Computed values

Within PBE, I3SrTl (space group Cmcm) is found to have a calculated band gap of 3.34 eV.
the SC16 gallium arsenide (110) surface (space group Pa-3) (12.2 Å film) was studied in LDA, where its surface energy per unit area equals 0.84 J/m^2. In the lab, GaAs (zinc-blende, F-43m) shows a surface energy of 0.86 J/m² ((110) face).
Within PBE, the ordered Sn0.25Si0.25Ge0.5 (110) surface (space group I-42d) (8.3 Å film, hydrogen-capped) is found to have a surface energy γ relative to the bulk crystal and gas-phase H2 of 0.338 J/m^2.
Within PBEsol, lithium metal (Li) (space group Im-3m) is found to have a unit cell dimension a of 3.435 Å, a ρ of 0.569 g/cm3, a mean nearest-neighbour distance of 2.975 Å and a closest atom–atom distance of 2.975 Å. Measurements on Li (Im-3m) find a = 3.51 Å (bcc, higher-temperature allotrope) and a density of 0.53 g/cm³ (bcc, 298 K).